Compound  Symmetry  Case  Theory  Remark  Result
V_O + Cl near the interface of a-SiO2 on a-InGaZnO4 (model 2)  -  1.7 Å into the amorphous SiO2 from interface 1  HSE06 hybrid DFT  one site in one model; a nearby site is lower; a lower state of another sort isn't counted; includes a wider rearrangement of the stack; not checked against measurements  detachment energy of chlorine as a free atom, with the charge state staying at +1 4.71 eV
H-terminated Si(110)  -  reaction BCl3(g) + H* → BCl2* + HCl(g) (exchange with a surface group; the two bonds swap partners) at a surface Si atom, 1.25 nm² cell  r2SCAN+rVV10  -  transition-state interatomic distance of the B–Si bond made in the reaction 2.21 angstrom; transition-state interatomic distance of the Cl–H bond made in the reaction 1.56 angstrom; d(Si–H) at the TS (bond cleaved) 2.00 angstrom; d(B–Cl) at the TS (bond cleaved) 2.33 angstrom; lower bound on the imaginary vibrational wavenumber of the transition state 741 cm-1
single molybdenum adatom on the (321) surface of body-centered cubic molybdenum  -  ideal cut  r2SCAN + transition-state theory with r2SCAN vibrations  this method missed its lab check  decimal logarithm of the defect diffusivity in cm²/s for surface migration along [-111] at 300 °C -8.1; log10 of the surface diffusion coefficient for mass transport times layer thickness, δD_s in cm³/s, along [-111] at 100 °C -27.1; log10 of the surface diffusion coefficient for mass transport times layer thickness, δD_s in cm³/s, along [-111] at 300 °C -21.0; log10 of the surface diffusion coefficient for mass transport times layer thickness, δD_s in cm³/s, along [-111] at 400 °C -19.3
cyclo[CCCH2CH2CCHCHCH2](ads) + O(ads) → cyclo[CCCH2CHCCHCHCH2](ads) + OH(ads) on Rh(211)  -  -  RPBE//rev-vdW-DF2  -  barrier height from the separately adsorbed reactants 1.35 eV
amorphous SiO2 with 4.1 OH per nm²  -  Al atom (in AlCl; bonded to Cl, and to 3 O of the surface) of the adsorbed product of the step O-H* + O-AlMeCl* → (O)2AlCl* + CH4 (earlier: AlMe2Cl monomer binds at O-H and loses Me as CH4), coverage 0.69 per nm²  r2SCAN on r2SCAN+rVV10 geometries  one small patch, and a learned potential made the glass; the surface is metastable, as it has a lower form; the product may have lower forms  ground-state QTAIM charge of Al 2.47 e; Bader charge on Al in the core-hole state, including the charge of the hole 2.85 e; ΔN_Bader of the adsorbate (core-hole state minus ground state, overestimates charge transfer) 0.39
F on O's site in amorphous In-Ga-Zn oxide (In:Ga:Zn = 3:1:2)  -  mean over sites, Fermi level at the conduction band minimum, against ½F2 and ½O2  HSE06 hybrid DFT  a learned potential made the glass; not checked against measurements; some sites trap no further electrons; some of its traps are shallow in r2SCAN, and may ionise in a larger cell  E_form, charge state -1 0.65 eV
the gas-phase ion-pair formation e⁻ + HfH3Cl → HfH2Cl⁺ + H⁻ + e⁻  -  -  ωB97M-V//ωB97X-D3(BJ)  not checked against measurements  thermochemical reaction threshold ΔE(0 K) 10.01 eV
non-crystalline HfO2 carrying 6.7 OH per nm² of surface  -  surface Hf atom (bonded to 5 O, and to O of the adsorbate; 2.4 Å below the adsorbate-free surface's top heavy atom) beside reacted HCHO (turned into CH3O2 (with OH from the slab, on Hf)), coverage 0.84 per nm²  r2SCAN ΔSCF on r2SCAN+rVV10 geometries  its lab check passed, but had no case like this; one small patch, and a learned potential made the glass; its calibration, in a metal, may not carry over; other products may be lower; less sure for a transition metal in a compound  Hf 4f7/2 BE (vs. E_vac of the adsorbate-free surface, one-point calibration to experiment) 20.90 eV
Si2H6 adsorbed on Ru(0001), with a full layer of H in fcc hollows  -  coverage 0.99 per nm², intact  r2SCAN+rVV10  not checked against measurements  adsorption energy E_ads (negative = exothermic) -0.32 eV
Ta  Im-3m  jump of one solute Sn atom into a neighboring Ta vacancy, 2.86 Å jump with fractional vector 0.5, 0.5, 0.5  r2SCAN meta-GGA  not checked against measurements  migration barrier 0.79 eV
isolated neutral Kr–Pb atom pair  -  lowest electronic state found, head-on collision, by centre-of-mass energy  scalar-relativistic Hartree-Fock  not checked against measurements; lacks spin-orbit coupling, which matters here  r_min at 1 eV 2.620 angstrom; r_min at 3 eV 2.285 angstrom; r_min at 10 eV 1.918 angstrom; r_min at 30 eV 1.592 angstrom; r_min at 100 eV 1.252 angstrom
a-Si3N4 with 4.3 NH2/nm² and 4.3 NH/nm²  -  reaction N-H* + SiCl4 → N-SiCl3* + HCl, 1.16 nm² cell  r2SCAN+rVV10  not checked against measurements; its edge-sharing tetrahedra may be unusually reactive; one patch of a glass that a learned potential made; the adsorbed by-product has given its proton to another atom; the slab has a lower form  reaction energy with the products still adsorbed, referenced to the separated reactants -1.86 eV; E_des of the gaseous product 1.33 eV
splitting of Si(OH)3-OGe(OH)3 (model cluster for the oxide of SiGe) at its Si–O bond with HF2⁻ as the etchant in aqueous medium  -  3 further explicit waters, etchant at 1 mol/L, associative path  r2SCAN-D4/SMD//B3LYP-D4  this method missed its lab check; the change with temperature is unreliable  common logarithm of the transition-state theory (TST) rate per bond per second in 1 molar etchant at 80 °C 6.1
amorphous InGaZnO with metal composition In:Ga:Zn = 1:3:6 in atomic ratio  -  -  DD-RSH-CAM (Thomas-Fermi range)  a learned potential made the glass; this method's gaps are too wide, to judge by measurements; larger cells give narrower gaps  theoretical band gap with tail states 4.53 eV
gaseous AlMe3(SMe2)⁻  -  doublet, in loosely held pieces, anion of: (dimethyl sulfide)trimethylaluminium  ωB97X-D3(BJ)  -  stockholder (Hirshfeld) charge on Al 0.37 e; Hirshfeld ρs(Al) 0.00
cubic diamond (C)  -  complex formed by a carbon interstitial and a hydrogen interstitial defect, charge -1, Cs symmetry, local vibrational mode: the 2nd highest of 7 found about its light atoms  RPBE at r2SCAN's lattice  -  harmonic wavenumber ν̃ 1853 cm-1